* tetragonal ZrO$_{2}$ (P42/nmc) with cation sites 3.12% occupied by Sn and O sites 3.12% vacant, uncompensated, zero stress, one Zr$_{31}$SnO$_{62}$ special quasirandom structure (SQS): r²SCAN+rVV10 mass density ρ 6.077 g/cm³, effective polar-mode frequency 217 1/cm
* cubic Al in Fm-3m, cubic: PBEsol on rescaled r²SCAN geometries DOS_bulk(E$_{F}$) 0.405 states/(eV atom)
* hydroxylated m-ZrO$_{2}$(-111) surface (4.5 bridging OH/nm²), reaction O-H* + MoCl5 → O-MoCl4* + HCl, slab cell with a surface area of 1.33 nm²: HSE06-D3(BJ)//r²SCAN+rVV10 (remark: not checked against measurements) E(adsorbed products) − E(separated reactants) -3.74 eV, energy of the separated products relative to the separated reactants -3.11 eV, desorption energy of the gaseous by-product 0.63 eV
* gas-phase reaction InCl2(OH) → InCl(OH) + Cl: r²SCAN-D4//PBE0-D3(BJ) (remark: not checked against measurements) bond dissociation enthalpy, ΔH_298 355.6 kJ/mol
* La-doped, O-deficient Pca2_1 Hf$_{0.5}$Zr$_{0.5}$O$_{2}$ with La on 6.25% of cation sites and O vacancies on 1.56% (charge-compensating) plus 1.56% (uncompensated) of the O sites, zero stress, one Hf$_{15}$Zr$_{15}$La$_{2}$O$_{62}$ special quasirandom structure (SQS): hybrid DFT (HSE06) (remark: not checked against measurements) K$_{VRH}$ 194 GPa, modulus of rigidity (Hill average) 100 GPa
* a-SiO$_{2}$ with 4.1 surface OH sites per nm², band of the bend of OH bonded to Si (mixed with the motion of the slab's own bonds; antisymmetric Si-O stretch of OH bonded to Si; the 2nd highest in wavenumber of 4 such; 2 modes per cell), A$_{cell}$ = 1.5 nm²: r²SCAN+rVV10 (remark: not checked against measurements; one small patch, and a learned potential made the glass) IR band intensity per simulation cell (electric field along the surface normal) 8.5 km/mol
* α-GaN, N-H pair (N$_{i}$–H$_{i}$), charge +1, spin 1/2, about C1 symmetry, nucleus: Ga with 4 N at 1.91 to 1.92 Å, 1.91 Å from the atom with the most spin: DD-PBE0 on HSE06 geometries (remark: the isotropic part lacks core polarization) Fermi contact term for ⁶⁹Ga -63.3 MHz, axial hyperfine coupling constant b of ⁶⁹Ga (with A∥ = a + 2b) -1.64 MHz
* clean (100) surface of TiC, recoil ejection of C from the surface, outward normal impulse on an outermost carbon atom bound to the surface via 5 titanium neighbors, 0.75 nm² simulation cell at 0 K: r²SCAN molecular dynamics (remark: not checked against measurements; from the kinematics of one elastic head-on hit from behind, so not a sputtering threshold) kinematic minimum of the He ion energy for producing the threshold recoil 12.4 eV, kinematic minimum of the Ne ion energy for producing the threshold recoil 9.97 eV, kinematic minimum of the Ar ion energy for producing the threshold recoil 13.1 eV, kinematic minimum of the Kr ion energy for producing the threshold recoil 21.3 eV, kinematic minimum of the Xe ion energy for producing the threshold recoil 30.4 eV, minimum incident electron energy to transfer the threshold recoil energy 48.8 keV
* hexagonal CaPdPb intermetallic in P-62m, hexagonal, r2SCAN-optimized geometry: r²SCAN + Boltzmann transport with a constant relaxation time (remark: this method missed its lab check on Hall coefficients for a constant mean free path) normal Hall coefficient at 295 K (low field along a, negative for n-type conduction) 4.09 ×10⁻¹⁰ m³/C, low-field ordinary R$_{H}$ (295 K, H ∥ c) 11.8 ×10⁻¹⁰ m³/C, orientation-averaged normal Hall coefficient at 295 K (low field, negative for n-type conduction) 6.68 ×10⁻¹⁰ m³/C
* beta-Ga$_{2}$O$_{3}$ in C2/m, monoclinic, Ga-site C (C$_{Ga}$), tetrahedrally coordinated Ga site, q = +1, C displaced from the site after relaxation, defect density 1e20 cm⁻³, without free-carrier scattering: r²SCAN + T-matrix and Boltzmann transport (remark: this method missed its lab check on dopants that give free carriers) mean inverse phonon lifetime at 1.5 THz from the defect mass difference alone 0.25 ns⁻¹, mean inverse phonon lifetime at 2 THz from the defect mass difference alone 0.87 ns⁻¹, mean inverse phonon lifetime at 3 THz from the defect mass difference alone 3.8 ns⁻¹, mean inverse phonon lifetime at 4 THz from the defect mass difference alone 16 ns⁻¹, mean inverse phonon lifetime at 6 THz from the defect mass difference alone 44 ns⁻¹
* antipolar orthorhombic (Pbca) ZrO2 with Yb on 6.25% of the cation sites and compensating vacancies on 1.56% of the O sites, stress-free, one quasi-random Zr30Yb2O63 cell: r²SCAN+rVV10 (remark: not checked against measurements) shortest lattice parameter of the pseudocubic cell 5.045 Å, intermediate pseudocubic lattice parameter 5.108 Å, maximum pseudocubic lattice parameter 5.267 Å
* HCl on unpassivated amorphous InGaZnO$_{4}$, coverage 0.86 per nm², reacted: split into Cl (on Zn) and H (on O), 1 Cl-H bond opened: r²SCAN+rVV10 (remark: not checked against measurements; one small patch, and a learned potential made the glass; other products may be lower) reactive chemisorption energy, gas-phase reference (negative = exothermic) -2.61 eV
* gaseous tris(tert-butyl)aluminium (Al(tBu)3), Al atom (bonded to 3 C), in the isolated-molecule limit: PBEsol ΔSCF on r²SCAN+rVV10 geometries (remark: its lab check passed, but lacked some of these elements) ΔE$_{B}$(Al 2p3/2) relative to Al bound to 3 Cl in AlCl$_{3}$(g) -3.75 eV
* two-atom system of uncharged Ir and Bi in free space, ΔE = E$_{pair}$ − ΣE_atom, lowest electronic state identified: scalar-relativistic Hartree-Fock (remark: not checked against measurements) interatomic potential at 1 Å 393.1 eV, interatomic potential at 1.1 Å 254.3 eV
* bare Si(100), with buckled dimers (p(2×2)), In atom (bonded to 3 C, and to Si of the surface) of intact adsorbed InMe3, coverage 0.85 per nm²: HSE06 ΔSCF on r²SCAN+rVV10 geometries (remark: its lab check passed, but had no case like this; its calibration, in a metal, may not carry over; at best metastable, as a reacted form is lower) In 3d5/2 binding energy (referenced to the vacuum level of the adsorbate-free surface, calibrated to one measured line) 447.66 eV
* hydrogenated amorphous silicon carbide (SiC:H) with 42% H (modelled as Si40C44H60), reaction Si-CH3 + NH3 → Si-NH2 + CH4 of one molecule with one Si-CH3 bond, at one 1.86 Å bond picked for a low product, with the attacked Si bonded to 4 C, and the leaving C to 3 H and 1 Si at angles of 107°, 113° and 114° to the bond: r²SCAN on r²SCAN+rVV10 geometries (remark: the same calculation in r2SCAN+rVV10 missed its lab check on reaction energies; the glass is a bond-switching model) overall reaction energy from the separated molecule and glass to the reacted glass and gaseous by-product (negative if exothermic) -0.88 eV
* BN in F-43m, vacancy of B next to a vacancy of N, charge -1, spin 1/2, about Cs symmetry, nucleus: N with 4 B at 1.56 to 1.59 Å, 2.45 Å from the atom with the most spin, mean of 2 alike: r²SCAN on HSE06 geometries (remark: in a test radical the isotropic part was over 25% off the all-electron value) isotropic ¹⁴N hfcc 7.88 MHz, b(¹⁴N) in A∥ = a + 2b 2.45 MHz
* TiO$_{2}$:Ba,Ta (rutile, 1 Ba_Ti + 2 Ta_Ti in 16 f.u.), most stable configuration found, cell and ions fully relaxed, P1 symmetry, ideal rutile axes (a ≤ b): DFT (LDA) (remark: not checked against measurements; the rutile cell is partly reconstructed; the rutile cell can't hold a distortion that may lower it; the cell is polar, so this may be a frozen ferroelectric's response; undoped rutile TiO2 comes out much too soft; includes local shifts around the defects) ionic contribution to the polarization based on formal charges 18.5 μC/cm2
* interstitial O$_{2}$ in a-InGaZnO with In:Ga:Zn = 1:4:1, charge state 0, triplet O$_{2}$, neither O atom bonded to a metal: DFT (r2SCAN) (remark: a learned potential made the glass) bond length d(O-O) 1.209 Å, highest harmonic wavenumber of the defect with the host atoms frozen 1560 1/cm, mean atoms-in-molecules (AIM) charge of that oxygen -0.05 e
* bare TiN(100), ordered monolayer of the phosphonic acid C4H11O3P (R-PO(OH)2 → RPO3H* + ½ H2, R = butyl), 3.2 molecules per nm², 2 per cell: BEEF-vdW on rev-vdW-DF2 geometries (remark: not checked against measurements) average reaction energy per adsorbate (uncoated surface and gas as reference, negative = favourable) -2.89 eV, substrate work function before coating 3.15 eV
* gaseous CoFCl, name: chlorofluorocobalt: binary-encounter-Bethe (BEB) theory on Hartree-Fock orbitals with an ωB97M-V threshold (remark: not checked against measurements; Hartree-Fock's electronic state may differ from DFT's) total electron-impact ionization cross section at 12 eV 0.191 Å², total electron-impact ionization cross section at 15 eV 0.919 Å², total electron-impact ionization cross section at 20 eV 2.37 Å², total electron-impact ionization cross section at 30 eV 4.51 Å², total electron-impact ionization cross section at 50 eV 6.44 Å², total electron-impact ionization cross section at 70 eV 7.02 Å²
* hexagonal MoP (molybdenum phosphide) in P-6m2, hexagonal, free-standing (0001) slab, 1.75 nm thick,, conduction along [1-100] at 300 K, ordered array of 5.5 oxygen adatoms per nm² on the upper face of 11 atomic layers ending in molybdenum on both sides: PBEsol + non-self-consistent spin-orbit coupling on rescaled r²SCAN geometries (remark: not checked against measurements) ballistic conductance per unit width at E − E$_{F}$ = -0.2 eV 12.6 G₀/nm, ballistic conductance per unit width at E − E$_{F}$ = -0.1 eV 12.6 G₀/nm, ballistic conductance per unit width at E − E$_{F}$ = +0.1 eV 12.1 G₀/nm, ballistic conductance per unit width at E − E$_{F}$ = +0.2 eV 12.1 G₀/nm
* perovskite BaTiO3, (110) film at 0% biaxial strain, space group R3m, pseudocubic axes a ≤ b, single domain at 0 K and fixed strain: r²SCAN+rVV10 with PBEsol's Born charges and ε∞ (remark: this method missed its lab check; the cell is polar, so this may be a frozen ferroelectric's response) minimum principal static relative permittivity 28.5, median eigenvalue of the static permittivity tensor ε$_{s}$ 57.5, largest principal zero-frequency dielectric constant 58.1
* clean Ru(0001) surface versus an a-SiO$_{2}$ surface with 4.1 OH groups per nm², initial uptake of tricarbonyl(trimethylenemethane)ruthenium after the inhibitor butylphosphonic acid (100 Pa; a full layer wherever it stays), P$_{prec}$ = 10 Pa: transition-state theory on r²SCAN+rVV10 (no better than guessing on published processes) (remark: this method missed its lab check on sticking probabilities; first steps on ideal surfaces, not a film's selectivity; one patch of a glass that a learned potential made; the reference surface relaxed to a lower form; the slab has a lower form; this approach missed its lab check on selectivity; uptake on Ru(0001) is rough; uptake on SiO2 may be too high) log10 uptake rate on Ru(0001) minus log10 uptake rate on SiO$_{2}$ at 150 °C -54.2, log10 uptake rate on Ru(0001) minus log10 uptake rate on SiO$_{2}$ at 250 °C -43.8